First-principles data

## orthorhombic Ir2Mo (Cmcm)
DFT (PBEsol) results
volume: 14 Å³ per atom